Simulation summary

According to LAK on r2SCAN geometries, an O atom (of a hydroxyl; neighbours Zn at 1.94 Å (which has 4 O), Zn at 1.99 Å (5 O), Zn at 2.07 Å (5 O); H at 0.991 Å; 0.99 Å from the defect) at interstitial H (charge +1; as a hydroxyl; nearest metals Zn at 2.3 Å, Zn at 2.4 Å, Zn at 2.5 Å, Ga at 2.8 Å and Zn at 2.8 Å) in amorphous mixed oxide of indium, gallium and zinc in the atomic proportions 1:3:6 (remark: such values missed their lab check; a learned potential made the glass) has an oxygen-17 quadrupolar coupling C_Q of -5.00 MHz and an asymmetry parameter of the nuclear quadrupole interaction of 0.28. At the HSE06 on r2SCAN geometries level, an O atom (bonded to 2 In and 1 Ga; 2.61 Å from the defect) at an O vacancy holding two H (charge 0; as two H on metals; the missing O was bonded to 4 In; nearest metals In at 2.1 Å, In at 2.2 Å, In at 2.3 Å, In at 2.4 Å and Ga at 3.2 Å) in amorphous mixed oxide of indium, gallium and zinc in the atomic proportions 4:1:1 (remark: such values missed their lab check; a learned potential made the glass) shows an oxygen-17 quadrupolar coupling C_Q of 5.97 MHz. According to LAK on r2SCAN geometries, an O atom (bonded to 2 In and 2 Zn; 3.30 Å from the defect) at an O vacancy (charge +2; the missing O was bonded to 1 In and 3 Zn; nearest metals Zn at 2.1 Å, Zn at 2.1 Å, In at 2.5 Å, Zn at 2.8 Å and In at 3.3 Å) in amorphous In-Zn-O with In:Zn = 1:3 (remark: such values missed their lab check; a learned potential made the glass) has an oxygen-17 quadrupolar coupling C_Q of -2.28 MHz. At the LAK on r2SCAN geometries level, an O atom (bonded to 1 In and 3 Zn at 1.92 to 2.28 Å) in amorphous In-Zn-O with In:Zn = 1:5 (quenched, defect-free, sample ID 3) (remark: such values missed their lab check; a learned potential made the glass) shows an oxygen-17 quadrupolar coupling C_Q of -2.05 MHz. At the r2SCAN with semicore states level, an O atom (bonded to 4 In at 2.07 to 2.28 Å) in amorphous In-Ga-O with In:Ga = 2:1 (quenched, defect-free, sample ID 6) (remark: such values missed their lab check; a learned potential made the glass) shows an oxygen-17 quadrupolar coupling C_Q of -3.16 MHz. At the HSE06 on r2SCAN geometries level, an O atom (bonded to 2 In and 1 Zn; 3.79 Å from the defect) at an O vacancy with one H 3.4 Å away (charge -1; as H on metal; the missing O was bonded to 2 Ga and 2 Zn; the metals nearest to the vacant site are Zn at 1.3 Å, Zn at 1.6 Å, Ga at 2.3 Å, In at 2.8 Å and Ga at 3.2 Å) in melt-quenched amorphous InGaZnO4 (quench rate 3 K/ps) (remark: such values missed their lab check; a learned potential made the glass; it may ionize in a larger cell; metals trap two of the electrons, and in HSE06 such forms are almost never as stable as charge +1) shows an oxygen-17 quadrupolar coupling C_Q of 5.04 MHz. At the LAK on r2SCAN geometries level, an O atom (bonded to 3 In and 1 Zn; 3.04 Å from the defect) at interstitial H (charge -1; as H on metal; nearest metals In at 1.8 Å, Ga at 2.5 Å, Zn at 2.7 Å, In at 3.0 Å and Ga at 3.1 Å) in amorphous mixed oxide of indium, gallium and zinc in the atomic proportions 3:2:1 (remark: such values missed their lab check; a learned potential made the glass; usually not the lowest form at this charge) shows an oxygen-17 quadrupolar coupling C_Q of 3.52 MHz. According to HSE06 on r2SCAN geometries, an O atom (neighbours Ga at 1.87 Å (which has 4 O), Ga at 1.91 Å (4 O), Ga at 2.01 Å (5 O), Zn at 2.37 Å (4 O); 2.94 Å from the defect) at an O vacancy (charge 0; the missing O was bonded to 1 Ga and 2 Zn; nearest metals Ga at 1.5 Å, Zn at 1.5 Å, Zn at 1.9 Å, Ga at 3.0 Å and Zn at 3.3 Å) in amorphous Ga-Zn oxide (Ga:Zn = 1:2) (remark: such values missed their lab check; a learned potential made the glass) has an oxygen-17 quadrupolar coupling C_Q of 2.63 MHz and an asymmetry parameter of the nuclear quadrupole interaction of 0.54. According to HSE06 on r2SCAN geometries, an O atom (bonded to 1 In and 2 Ga; 2.32 Å from the defect) at interstitial H (charge +1; as a hydroxyl; nearest metals Ga at 2.3 Å, Ga at 2.6 Å, In at 2.7 Å, Zn at 3.0 Å and Ga at 3.2 Å) in amorphous In-Ga-Zn oxide (In:Ga:Zn = 1:4:1) (remark: such values missed their lab check; a learned potential made the glass; the sign means little, as η is near 1) has an oxygen-17 quadrupolar coupling C_Q of -4.99 MHz. At the HSE06 on r2SCAN geometries level, an O atom (neighbours In at 2.10 Å (which has 5 O), In at 2.11 Å (6 O), In at 2.14 Å (5 O), In at 2.34 Å (6 O); 2.11 Å from the defect) at an O vacancy (charge +2; the missing O was bonded to 4 In; nearest metals In at 2.1 Å, In at 2.4 Å, In at 2.6 Å, In at 3.1 Å and In at 3.1 Å) in amorphous In-Zn oxide (In:Zn = 5:1) (remark: such values missed their lab check; a learned potential made the glass; the sign means little, as η is near 1) shows an oxygen-17 quadrupolar coupling C_Q of 2.70 MHz and an asymmetry parameter of the nuclear quadrupole interaction of 0.92. At the r2SCAN with semicore states level, an O atom (bonded to 4 Zn at 1.91 to 1.98 Å) in amorphous In-Ga-Zn oxide (In:Ga:Zn = 5:1:6) (defect-free, quenched sample 5) (remark: such values missed their lab check; a learned potential made the glass) shows an oxygen-17 quadrupolar coupling C_Q of 0.50 MHz. At the DFT (r2SCAN) level, an O atom (bonded to 4 In; 3.93 Å from the defect) at interstitial H (charge -1; as H on metal; nearest metals In at 1.9 Å, In at 2.0 Å, In at 2.8 Å, In at 3.0 Å and In at 3.3 Å) in amorphous In2O3 (remark: such values missed their lab check; a learned potential made the glass; usually not the lowest form at this charge) shows an oxygen-17 quadrupolar coupling C_Q of -1.94 MHz and an asymmetry parameter of the nuclear quadrupole interaction of 0.76. At the HSE06 on r2SCAN geometries level, an O atom (bonded to 1 In, 1 Ga and 1 Zn; 2.81 Å from the defect) at interstitial H (charge +1; as a hydroxyl; nearest metals In at 2.7 Å, In at 2.8 Å, Zn at 2.8 Å, Zn at 2.8 Å and Ga at 3.1 Å) in amorphous mixed oxide of indium, gallium and zinc in the atomic proportions 2:1:3 (remark: such values missed their lab check; a learned potential made the glass; includes a lasting rearrangement of the glass) shows an oxygen-17 quadrupolar coupling C_Q of 5.65 MHz. According to r2SCAN with semicore states, an O atom (bonded to 2 In and 2 Ga at 1.90 to 2.36 Å) in amorphous In-Ga-O with In:Ga = 1:2 (quenched, defect-free, sample ID 6) (remark: such values missed their lab check; a learned potential made the glass) has an oxygen-17 quadrupolar coupling C_Q of 2.01 MHz. At the LAK on r2SCAN geometries level, an O atom (bonded to 2 Ga and 2 Zn at 1.92 to 2.08 Å) in amorphous Ga-Zn-O with Ga:Zn = 1:1 (quenched, defect-free, sample ID 3) (remark: such values missed their lab check; a learned potential made the glass) shows an oxygen-17 quadrupolar coupling C_Q of 2.85 MHz. At the LAK on r2SCAN geometries level, an O atom (bonded to 2 In and 1 Zn; 2.81 Å from the defect) at an O vacancy holding two H (charge 0; as two H on metals; the missing O was bonded to 1 Ga and 2 Zn; nearest metals Ga at 1.9 Å, Zn at 1.9 Å, Zn at 2.1 Å, Zn at 3.1 Å and Ga at 3.3 Å) in amorphous mixed oxide of indium, gallium and zinc in the atomic proportions 1:1:2 (remark: such values missed their lab check; a learned potential made the glass) shows an oxygen-17 quadrupolar coupling C_Q of 4.76 MHz. According to DFT (r2SCAN), an O atom (neighbours In at 2.06 Å (which has 5 O), In at 2.10 Å (5 O), In at 2.17 Å (5 O); 2.54 Å from the defect) at an O vacancy (charge 0; the missing O was bonded to 3 In and 1 Ga; nearest metals Ga at 1.5 Å, In at 2.2 Å, In at 2.2 Å, In at 2.8 Å and In at 3.6 Å) in amorphous mixed oxide of indium, gallium and zinc in the atomic proportions 10:1:1 (remark: such values missed their lab check; a learned potential made the glass; the structure isn't a minimum in HSE06; includes a lasting rearrangement of the glass) has an oxygen-17 quadrupolar coupling C_Q of 5.83 MHz and an asymmetry parameter of the nuclear quadrupole interaction of 0.70. At the LAK on r2SCAN geometries level, an O atom (bonded to 2 In and 2 Zn at 1.93 to 2.25 Å) in amorphous mixed oxide of indium, gallium and zinc in the atomic proportions 2:1:2 (quenched, defect-free, sample ID 6) (remark: such values missed their lab check; a learned potential made the glass) shows an oxygen-17 quadrupolar coupling C_Q of 1.96 MHz. At the LAK on r2SCAN geometries level, an O atom (bonded to 2 Ga and 1 Zn at 1.84 to 1.94 Å) in amorphous Ga-Zn-O with Ga:Zn = 2:1 (quenched, defect-free, sample ID 8) (remark: such values missed their lab check; a learned potential made the glass) shows an oxygen-17 quadrupolar coupling C_Q of 4.11 MHz. At the HSE06 on r2SCAN geometries level, an O atom (bonded to 2 In and 1 Ga; 3.10 Å from the defect) at an O vacancy (charge +2; the missing O was bonded to 3 Ga; nearest metals Ga at 2.0 Å, Ga at 2.2 Å, Ga at 2.3 Å, Ga at 3.2 Å and In at 3.5 Å) in amorphous In-Ga-O with In:Ga = 1:1 (remark: such values missed their lab check; a learned potential made the glass) shows an oxygen-17 quadrupolar coupling C_Q of 6.72 MHz. At the HSE06 on r2SCAN geometries level, an O atom (bonded to 1 In, 1 Ga and 2 Zn; 3.06 Å from the defect) at an O vacancy holding two H (charge +2; as one H on metal and a hydroxyl; the missing O was bonded to 1 In and 2 Zn; nearest metals Zn at 1.9 Å, Zn at 2.0 Å, In at 2.1 Å, In at 3.3 Å and Ga at 3.4 Å) in amorphous In-Ga-Zn oxide (In:Ga:Zn = 3:1:2) (remark: such values missed their lab check; a learned potential made the glass; the sign means little, as η is near 1) shows an oxygen-17 quadrupolar coupling C_Q of -2.02 MHz. According to DFT (r2SCAN), an O atom (bonded to 2 In and 2 Zn; 2.71 Å from the defect) at an O vacancy with one H 3.6 Å away (charge -1; as H on metal; the missing O was bonded to 1 In and 3 Zn; the metals nearest to the vacant site are In at 2.0 Å, Zn at 2.1 Å, In at 2.4 Å, In at 2.6 Å and Zn at 3.1 Å) in amorphous In-Zn-O with In:Zn = 1:1 (remark: such values missed their lab check; a learned potential made the glass; it may ionize in a larger cell; metals trap two of the electrons, and in HSE06 such forms are almost never as stable as charge +1) has an oxygen-17 quadrupolar coupling C_Q of 3.76 MHz and an asymmetry parameter of the nuclear quadrupole interaction of 0.60. At the r2SCAN with semicore states level, an O atom (bonded to 2 In and 2 Ga at 1.96 to 2.20 Å) in amorphous In-Ga oxide (In:Ga = 3:1) (defect-free, quenched sample 8) (remark: such values missed their lab check; a learned potential made the glass) shows an oxygen-17 quadrupolar coupling C_Q of 2.74 MHz. At the DFT (r2SCAN) level, an O atom (bonded to 4 Ga; 2.48 Å from the defect) at an O vacancy (charge 0; the missing O was bonded to 3 Ga; nearest metals Ga at 1.6 Å, Ga at 1.7 Å, Ga at 1.8 Å, Ga at 3.2 Å and Ga at 3.4 Å) in Ga2O3 (amorphous) (remark: such values missed their lab check; a learned potential made the glass) shows an oxygen-17 quadrupolar coupling C_Q of -1.81 MHz and an asymmetry parameter of the nuclear quadrupole interaction of 0.74. According to LAK on r2SCAN geometries, an O atom (bonded to 1 In and 2 Ga; 3.54 Å from the defect) at interstitial H (charge -1; as a hydroxyl; nearest metals Ga at 2.5 Å, In at 2.7 Å, Ga at 2.7 Å, Ga at 2.9 Å and Ga at 2.9 Å) in amorphous In-Ga oxide (In:Ga = 1:5) (remark: such values missed their lab check; a learned potential made the glass; metals trap two of the electrons, and in HSE06 such forms are almost never as stable as charge +1) has an oxygen-17 quadrupolar coupling C_Q of 5.35 MHz. According to LAK on r2SCAN geometries, an O atom (bonded to 3 In and 1 Zn; 3.35 Å from the defect) at interstitial H (charge +1; as a hydroxyl; nearest metals Zn at 2.4 Å, In at 2.6 Å, In at 2.8 Å, In at 2.9 Å and In at 3.0 Å) in amorphous In-Zn-O with In:Zn = 2:1 (remark: such values missed their lab check; a learned potential made the glass; the structure isn't a minimum in HSE06) has an oxygen-17 quadrupolar coupling C_Q of 3.23 MHz. According to HSE06 on r2SCAN geometries, an O atom (bonded to 1 In and 2 Ga; 2.88 Å from the defect) at an O vacancy holding one H (charge -1; as H on metal; the missing O was bonded to 1 In, 1 Ga and 1 Zn; nearest metals In at 1.8 Å, Zn at 2.1 Å, Ga at 2.3 Å, In at 3.2 Å and In at 3.3 Å) in amorphous In-Ga-Zn oxide (In:Ga:Zn = 2:3:1) (remark: such values missed their lab check; a learned potential made the glass; it may ionize in a larger cell; metals trap two of the electrons, and in HSE06 such forms are almost never as stable as charge +1; includes a lasting rearrangement of the glass) has an oxygen-17 quadrupolar coupling C_Q of 3.88 MHz. According to LAK on r2SCAN geometries, an O atom (bonded to 2 In, 1 Ga and 1 Zn; 3.93 Å from the defect) at an O vacancy holding one H (charge -1; as H on metal; the missing O was bonded to 1 In and 2 Zn; nearest metals Zn at 1.6 Å, Zn at 1.8 Å, In at 1.8 Å, Zn at 2.8 Å and In at 2.9 Å) in amorphous In-Ga-Zn oxide (In:Ga:Zn = 1:1:4) (remark: such values missed their lab check; a learned potential made the glass; metals trap two of the electrons, and in HSE06 such forms are almost never as stable as charge +1) has an oxygen-17 quadrupolar coupling C_Q of -2.32 MHz. At the LAK on r2SCAN geometries level, an O atom (bonded to 2 In and 1 Ga; to 1 In and 2 Ga without the defect; 2.44 Å from the defect) at interstitial H (charge +1; as a hydroxyl; nearest metals Zn at 2.3 Å, Zn at 2.5 Å, In at 2.6 Å, In at 2.8 Å and In at 2.8 Å) in amorphous In-Ga-Zn oxide (In:Ga:Zn = 3:1:1) (remark: such values missed their lab check; a learned potential made the glass; includes a lasting rearrangement of the glass) shows an oxygen-17 quadrupolar coupling C_Q of 5.33 MHz. At the LAK on r2SCAN geometries level, an O atom (bonded to 2 In and 2 Zn; 3.00 Å from the defect) at an O vacancy (charge 0; the missing O was bonded to 2 In and 2 Zn; nearest metals In at 1.5 Å, Zn at 1.9 Å, Zn at 2.4 Å, In at 2.5 Å and Zn at 2.9 Å) in amorphous In-Zn-O with In:Zn = 1:2 (remark: such values missed their lab check; a learned potential made the glass; includes a lasting rearrangement of the glass) shows an oxygen-17 quadrupolar coupling C_Q of -2.31 MHz. According to r2SCAN with semicore states, an O atom (bonded to 1 In, 1 Ga and 1 Zn at 1.84 to 2.15 Å) in amorphous mixed oxide of indium, gallium and zinc in the atomic proportions 1:3:2 (quenched, defect-free, sample ID 6) (remark: such values missed their lab check; a learned potential made the glass) has an oxygen-17 quadrupolar coupling C_Q of 3.95 MHz.